Calculated properties

Q: What does r²SCAN give for a neutral P vacancy defect in Ca2MgPAs (Cmc2_1, orthorhombic) (30-atom host supercell, chemical potentials taken from the elemental phases)?
A: The defect formation energy is 4.15 eV.